{"formula": "TeS3", "sg": "R-3c", "xc": "PBEsol", "atomic volume [Å³ per atom]": 20.0}
{"formula": "Rb2SeF4Br2", "sg": "I4/mmm", "xc": "SevenNet-l3i5 (machine-learned potential)", "atomic volume [Å³ per atom]": 27.1}
{"formula": "Ni8Pt2FeMn", "sg": "C2/m", "xc": "r2SCAN", "atomic volume [Å³ per atom]": 11.8}
{"formula": "wurtzite magnesium selenide", "case": "+2.25% axial strain in the [1-100] direction", "xc": "r2SCAN", "atomic volume [Å³ per atom]": 26.4}
{"formula": "ordered Cd0.125Hg0.125Zn0.75S", "sg": "P3m1", "xc": "r2SCAN", "atomic volume [Å³ per atom]": 21.0}
{"formula": "BiLi6Sb", "sg": "P4/mmm", "xc": "MACE-MPA-0 (machine-learned potential)", "atomic volume [Å³ per atom]": 18.3}
{"formula": "MgPb2N6C6O6", "sg": "R-3", "xc": "MACE-MPA-0 (machine-learned potential)", "atomic volume [Å³ per atom]": 11.3}
{"formula": "Pd5ScSb", "sg": "P4/mmm", "xc": "PBEsol", "atomic volume [Å³ per atom]": 16.7}
{"formula": "HfZr3C2N2", "sg": "Cmmm", "xc": "optB88-vdW", "atomic volume [Å³ per atom]": 12.4}
{"formula": "CoW2", "sg": "I4/mcm", "xc": "EAM (force field)", "atomic volume [Å³ per atom]": 14.5}
{"formula": "AuBaO2", "sg": "C2/m", "xc": "LDA", "atomic volume [Å³ per atom]": 17.0}
{"formula": "Hf2Ge", "sg": "I4/mcm", "case": "+1% axial strain in the [110] direction", "xc": "r2SCAN", "atomic volume [Å³ per atom]": 19.3}
{"formula": "Ti2NbZrSi4", "sg": "Pm", "xc": "r2SCAN", "atomic volume [Å³ per atom]": 15.7}
{"formula": "Cu2SrSiAs", "sg": "I4mm", "xc": "optB88-vdW", "atomic volume [Å³ per atom]": 18.6}
{"formula": "SnHgAs2", "sg": "I-42d", "xc": "r2SCAN", "atomic volume [Å³ per atom]": 28.5}
{"formula": "Zr8AgAuIn2", "sg": "C2/m", "case": "+3% biaxial strain in the (001) plane", "xc": "PET-MAD-S 1.6 (machine-learned potential)", "atomic volume [Å³ per atom]": 21.9}
{"formula": "NiRuBaO6", "sg": "P312", "xc": "r2SCAN", "atomic volume [Å³ per atom]": 13.9}
{"formula": "ordered In0.5Al0.5Sb", "sg": "P2/m", "xc": "PET-MAD-S 1.6 (machine-learned potential)", "atomic volume [Å³ per atom]": 26.4}
{"formula": "ordered Sn0.2Ge0.8", "sg": "R3m", "xc": "r2SCAN", "atomic volume [Å³ per atom]": 25.2}
{"formula": "SnCdLiNaS3Se", "sg": "P1", "xc": "PET-OMat-S+D3(BJ) (machine-learned potential)", "atomic volume [Å³ per atom]": 24.9}
{"formula": "gamma′-trinickel aluminide", "case": "+1% axial strain in the [001] direction", "xc": "PET-OMat-S (machine-learned potential)", "atomic volume [Å³ per atom]": 11.3}
{"formula": "ordered Cd0.4Mg0.6S0.4Te0.6", "sg": "R3m", "case": "+2% (0001) biaxial strain", "xc": "PET-MAD-S 1.6 (machine-learned potential)", "atomic volume [Å³ per atom]": 30.6}
{"formula": "Cd2MgS3", "sg": "Immm", "xc": "AM05", "atomic volume [Å³ per atom]": 19.2}
{"formula": "ZrScPSe", "sg": "R3m", "xc": "PBEsol", "atomic volume [Å³ per atom]": 19.0}